With AM05, we obtain for neutral V(Ir) (site 2 of 3) in Ge3Ir4La2Ti [P-4m2] (30 atoms/cell) a density of states within about 0.4 eV of the Fermi level of 0.718 states/eV per atom.

Calculations on Co substituting for Ru in RuAgCuO4 [Imma] (1 in 4) with r²SCAN+rVV10 yield a density of states within about 0.4 eV of the Fermi level of 0.366 states/eV per atom, a spin polarisation near the Fermi level of -11.13 %, a net spin moment of the cell of 6.651 μB and a largest spin moment on one atom of 1.558 μB.

Calculations on Ta(Nb) in Cr3Si-type Nb3Si (1 out of 24) with HSE06 (remark: doubtful: the cell isn't fully relaxed) yield a density of states within about 0.4 eV of the Fermi level of 0.855 states/eV per atom.

With r2SCAN, we obtain for Cu(Pd) in CaMg8Pd4 [C2/m] (1 out of 8) a density of states within about 0.4 eV of the Fermi level of 0.410 states/eV per atom.

Calculations on a vanadium dopant on a titanium site in Ba2FeO6Ti [Fm-3m] (1 out of 4) with HSE06 yield a density of states within about 0.4 eV of the Fermi level of 0.135 states/eV per atom, a spin polarisation near the Fermi level of 73.06 %, a net spin moment of the cell of 17 μB and a largest spin moment on one atom of 3.957 μB.

With PBEsol, we obtain for GeNi4S8Sn [F-43m] a density of states within about 0.4 eV of the Fermi level of 0.677 states/eV per atom and an energy of mixing from Ni2GeS4 and Ni2SnS4 in the Fd-3m structure of 6.183 meV/atom.

With rMS-RPBEl, we obtain for Nb substituting for Ta (site 2 of 2) in K2BaTa3O9 [P-3m1] (1 in 6) a density of states within about 0.4 eV of the Fermi level of 0.140 states/eV per atom.

With optB88-vdW, we obtain for a neutral Rh vacancy in CaMg2Rh [Cmcm] (32-atom cell) a density of states within about 0.4 eV of the Fermi level of 0.494 states/eV per atom.

With HSE06, we obtain for Ba2WAlO6 [Fm-3m] a density of states within about 0.4 eV of the Fermi level of 0.391 states/eV per atom.

With PBEsol, we obtain for neutral V(Al) (14-fold site) in Al2CuNiRu2 [P4mm] (24 atoms/cell) a density of states within about 0.4 eV of the Fermi level of 1.003 states/eV per atom.

Calculations on neutral Ta(Si) (site 3 of 4) in C3Si2Ta [Cm] (36 atoms/cell) with r²SCAN+SOC yield a density of states within about 0.4 eV of the Fermi level of 0.219 states/eV per atom.

With HSE12, we obtain for neutral V(Pt) in Ir3Pt [P4/mmm] (48 atoms/cell) a density of states within about 0.4 eV of the Fermi level of 0.714 states/eV per atom.

With HISS, we obtain for InBi (indium bismuthide) [P4/nmm] a density of states within about 0.4 eV of the Fermi level of 0.265 states/eV per atom.

Calculations on PSnTe2Y4 [P2/m] with BEEF-vdW yield a density of states within about 0.4 eV of the Fermi level of 0.322 states/eV per atom.

Calculations on Ge(Al) in AlCu2Se4Zn [I-42m] (1 out of 4) with PBEsol yield a density of states within about 0.4 eV of the Fermi level of 0.431 states/eV per atom.

Calculations on Co7Rh3 [P-6m2] with HSEsol yield a density of states within about 0.4 eV of the Fermi level of 0.424 states/eV per atom, a spin polarisation near the Fermi level of -34.28 % and a largest spin moment on one atom of 2.160 μB.